DFT results

* Sr4Ir4Ga2SiGe (space group I4mm): r2SCAN-L (remark: doubtful: it includes the strain energy of another functional's geometry) formation enthalpy -0.64 eV/atom
* LiHSe (space group Pmc21): PBEsol (remark: without LO-TO splitting) highest optical phonon frequency at Γ 2311 cm^-1
* C26H12Br4GaS14 (space group P21/m, no. 11), +0.8% (001) biaxial strain: HSE03 calculated band-gap energy 0.00 eV
* RuCo2NiPtAl5 (space group Amm2, no. 38): r2SCAN a-axis length 3.052 Å, lattice constant b 4.041 Å, cell parameter along the c axis 20.19 Å, density 8.102 g/cm3, average distance from each atom to its closest neighbor 2.487 Å
* Mo5W4Al (space group P4/mmm, no. 123): EAM (force field) (remark: without LO-TO splitting) highest optical phonon frequency at Γ 273 cm^-1
* LaY2Zn6Al6 (space group Fmmm, no. 69): PBEsol volume 18.3 A^3/atom
* K3MnCl5 (space group I4/mcm, no. 140), magnetic moments reversed on every other (101) plane: MGGAC highest spin magnetic moment among all atomic sites 4.490 μ_B
* InAu2SnBi (space group C2/m, no. 12): PBEsol (remark: without LO-TO splitting) highest optical phonon frequency at Γ 163 cm^-1
* Ag5Al (space group Cmmm, no. 65): r2SCAN electronic DOS in a window of about ±0.2 eV centered on the Fermi energy 0.284 states/eV per atom
* 1T-niobium diselenide, -2.4% uniaxial deformation along [11-20]: N12-SX electronic DOS in a window of about ±0.2 eV centered on the Fermi energy 0.410 states/eV per atom, average v_F 6.573 10⁵ m/s
* Ba2OTe (space group P4/nmm, no. 129), -3% (001) biaxial strain: PBEsol effective mass of electrons 0.33 mₑ
* TiTaIrCo5 (space group Pmm2): SCAN (remark: doubtful: it includes the strain energy of another functional's geometry) formation enthalpy -0.28 eV/atom
* HfTi2Zn2Al2 (space group Cm, no. 8), Cm ordering, 50% unlike pairs: HSE12s calculated band-gap energy 0.00 eV
* Sr2Pt4AgBi3 (space group P-4m2, no. 115): PET-MAD-S 1.6 (machine-learned potential) (remark: doubtful: it relaxed to a cell whose proportions differ from the given one's by over 8%) formation enthalpy -0.53 eV/atom
* CsNa2TaSe3O (space group Cm, no. 8), at a pressure of 2 GPa: LAK calculated direct gap E_g,dir 3.213 eV
* beta-cristobalite SiO2 (space group I-42d): PBEsol calculated band-gap energy 5.78 eV [measured: SiO2 (quartz, P3121): band gap 9.0 eV (approximate)]
* VPtSe2Te2 (space group P-3m1, no. 164), lattice fixed to that of TaPtSe2Te2: HSE06 calculated band-gap energy 0.00 eV
* La3Ag2NiGa2Sn (space group Imm2): MACE-MPA-0 (machine-learned potential) B_0 57 GPa
* GeSi7C2 (space group Imm2): HSE06 formation enthalpy 0.20 eV/atom
* C14H8Se2 (space group P21/c, no. 14): r2SCAN+D4 effective mass of electrons 2.20 mₑ
* Rb2PdNiH6 (space group P-3m1, no. 164): r2SCAN B_0 28 GPa
* HfTiAsSb (space group P3m1), P3m1 order with 25% unlike pairs: r2SCAN formation enthalpy -0.80 eV/atom
* mercury(II) molybdate (space group P2/c, no. 13): HSE06 strong-absorption edge at α = 10 × 10⁴ cm⁻¹ 3.900 eV, refractive index at 589 nm 2.362, extinction coefficient k at 589 nm 0.000, refractive index at 193 nm 1.934, extinction coefficient k at 193 nm 1.380
* IrCu3 (space group C2/m, no. 12), -1% (001) biaxial strain: r2SCAN d_max from Cu to its first coordination shell 2.634 Å, (001) out-of-plane strain 1.419 %
* NaBa2Sr2B3N6 (space group Fmmm): HSE06 formation enthalpy -1.06 eV/atom
* CaZnO2 (space group Pmmn, no. 59): r2SCAN effective mass of electrons 0.33 mₑ
* Sc5Co4Sn (space group P4/mmm, no. 123): r2SCAN (remark: doubtful: it relaxed to a cell whose proportions differ from the given one's by over 8%) B_0 93 GPa
* Zr8Co2N (space group C2/m, no. 12): MS1 (remark: doubtful: it includes the strain energy of another functional's geometry) formation enthalpy -0.49 eV/atom
* Ca3Ga2O6 (space group I4/mmm, no. 139), +1% uniaxial deformation along [100]: PET-OMat-S (machine-learned potential) E_strain 0.127 meV atom⁻¹, uniaxial stress (+ tensile, − compressive) 0.349 GPa
* Ta4MoSe10 (space group Cm): HSE06+D3(BJ) (remark: doubtful: it includes the strain energy of another functional's geometry) formation enthalpy -0.89 eV/atom
* CrCoPt6 (space group P4mm, no. 99): PBEsol+DMFT largest long-lived d-shell local moment in the paramagnetic state 3.029 μ_B, instantaneous d-shell moment (maximum over sites) 3.408 μ_B
* TiWMn (space group I4mm, no. 107): r2SCAN volume 14.1 A^3/atom